Calculated properties

compound	case	theory	remark	quadrupole coupling eQVzz/h of ⁶¹Ni [MHz]
sinoite (Si$_{2}$N$_{2}$O)	Ni$_\text{Si}$ center, charge -1, spin 3/2, about C1 symmetry, nucleus: Ni with 1 O at 1.78 Å and 3 N at 1.87 to 1.88 Å, part of the defect and with the most spin	r2SCAN on HSE06 geometries	not checked against measurements	18.7
baddeleyite (ZrO$_{2}$)	Ni$_\text{Zr}$ center, charge +2, spin 1, about C1 symmetry, nucleus: Ni with 6 O at 1.84 to 2.00 Å, part of the defect, 1.92 Å from the atom with the most spin	DD-PBE0 on HSE06 geometries	not checked against measurements; a lower, rearranged state exists	12.5